cubic ordered Cd0.25Hg0.75Te in P-43m, no. 215; LDA; incompressibility: 47 GPa
orthorhombic NiCuO4 in Imma, no. 74; CHGNet 0.3.0 (machine-learned potential); incompressibility: 62 GPa